Computed values

[DFT (r2SCAN)] triclinic Cu4P3S4 in No. 2, -2.4% biaxial strain in the (001) plane, other dimensions held (remark: doubtful): total energy per atom referenced to zero strain = 9.663 meV/atom
[rev-vdW-DF2] ZrHfSe2Te2 in P2/m, +3% uniaxial strain along [100]: total energy per atom referenced to zero strain = 2.411 meV/atom, tension-positive uniaxial stress = 0.836 GPa
[EAM (force field)] orthorhombic TaW5Mo in No. 42, -3% biaxial strain in the (001) plane: total energy per atom referenced to zero strain = 50.86 meV/atom, ⟨σ_∥⟩ (tension positive) = -17.82 GPa
[DFT-PBEsol] BaHfSb2O8 in C2/m, +1.5% biaxial strain in the (001) plane, other dimensions held: total energy per atom referenced to zero strain = 2.339 meV/atom, ⟨σ_∥⟩ (tension positive) = 1.779 GPa
[PET-OMat-S (machine-learned potential)] orthorhombic Gd3RuO7 in No. 63, -0.75% biaxial strain in the (010) plane: total energy per atom referenced to zero strain = 1.495 meV/atom, ⟨σ_∥⟩ (tension positive) = -2.410 GPa
[PET-OMAD-S (machine-learned potential)] tetragonal Mg3La4Ge in No. 123, +1.5% biaxial strain in the (110) plane, other dimensions held: total energy per atom referenced to zero strain = 3.598 meV/atom, ⟨σ_∥⟩ (tension positive) = 1.296 GPa
[DFT-PBEsol] rhombohedral perovskite LaAlO3, +1% biaxial strain in the (10-10) plane: total energy per atom referenced to zero strain = 1.555 meV/atom, ⟨σ_∥⟩ (tension positive) = 3.013 GPa
[MACE-MPA-0 (machine-learned potential)] Ta5NbMo6 in Immm, -4.5% biaxial strain in the (100) plane: total energy per atom referenced to zero strain = 84.97 meV/atom, ⟨σ_∥⟩ (tension positive) = -20.25 GPa
[MACE-MPA-0 (machine-learned potential)] orthorhombic Sc2Te3 in No. 70, +0.5% biaxial strain in the (100) plane: total energy per atom referenced to zero strain = 0.325 meV/atom, ⟨σ_∥⟩ (tension positive) = 0.335 GPa
[DFT (r2SCAN)] bismite (Bi2O3), +4.5% biaxial strain in the (001) plane: total energy per atom referenced to zero strain = 18.58 meV/atom, ⟨σ_∥⟩ (tension positive) = 3.714 GPa
[DFT (r2SCAN)] orthorhombic CSi4 in No. 44, +1.5% biaxial strain in the (001) plane: total energy per atom referenced to zero strain = 5.100 meV/atom, ⟨σ_∥⟩ (tension positive) = 3.450 GPa
[DFT (r2SCAN)] rhombohedral Cd4Mg3S2Se5 in No. 160, +2.4% biaxial strain in the (11-20) plane: total energy per atom referenced to zero strain = 9.411 meV/atom, ⟨σ_∥⟩ (tension positive) = 3.034 GPa
[SevenNet-0 (machine-learned potential)] orthorhombic Cu2TiSe2Te in No. 44, +1.5% biaxial strain in the (001) plane: total energy per atom referenced to zero strain = 1.054 meV/atom, ⟨σ_∥⟩ (tension positive) = 0.467 GPa
[MACE-MPA-0 (machine-learned potential)] orthorhombic Ti2ZnGa3 in No. 65, -1.5% uniaxial strain along [100]: total energy per atom referenced to zero strain = 1.379 meV/atom, tension-positive uniaxial stress = -1.898 GPa
[LDA+SOC] AuBe5-type UNi5, +4.5% biaxial strain in the (111) plane, other dimensions held: total energy per atom referenced to zero strain = 69.79 meV/atom, ⟨σ_∥⟩ (tension positive) = 18.48 GPa
[DFT (r2SCAN)] monoclinic ordered Ta0.2Nb0.8Ru in No. 10, +2.4% uniaxial strain along [001], other dimensions held (remark: doubtful): total energy per atom referenced to zero strain = 9.362 meV/atom
[DFT (r2SCAN)] NaLi2AcP2 in P-3m1, +0.8% uniaxial strain along [0001] (remark: doubtful: the cell may not be fully relaxed): total energy per atom referenced to zero strain = 0.393 meV/atom, tension-positive uniaxial stress = 0.419 GPa
[PET-OMat-S (machine-learned potential)] monoclinic SrNiCuAu in No. 6, -0.5% biaxial strain in the (100) plane: total energy per atom referenced to zero strain = 0.343 meV/atom, ⟨σ_∥⟩ (tension positive) = -0.508 GPa
[PET-OMat-S (machine-learned potential)] NaCl-type GaN, -0.75% biaxial strain in the (110) plane: total energy per atom referenced to zero strain = 1.695 meV/atom, ⟨σ_∥⟩ (tension positive) = -3.709 GPa
[MACE-MPA-0 (machine-learned potential)] Sc5GeSeS4 in C2/m, +1.2% biaxial strain in the (010) plane: total energy per atom referenced to zero strain = 2.879 meV/atom, ⟨σ_∥⟩ (tension positive) = 1.841 GPa
[DFT-PBEsol] tetragonal Ag6GeSO8 in No. 141, +4.5% shear strain between [100] and [001]: total energy per atom referenced to zero strain = 2.493 meV/atom, shear stress = 1.310 GPa
[DFT-PBEsol] tetragonal BaCu2P2 in No. 129, +1.5% biaxial strain in the (001) plane (remark: doubtful): total energy per atom referenced to zero strain = 3.289 meV/atom
[DFT (r2SCAN)] orthorhombic Sc2O3 in No. 61, +3.6% biaxial strain in the (100) plane, other dimensions held: total energy per atom referenced to zero strain = 35.63 meV/atom, ⟨σ_∥⟩ (tension positive) = 12.66 GPa
[PET-OMat-S (machine-learned potential)] tetragonal CrRh5 in No. 123, -1.2% uniaxial strain along [100]: total energy per atom referenced to zero strain = 2.502 meV/atom, tension-positive uniaxial stress = -4.987 GPa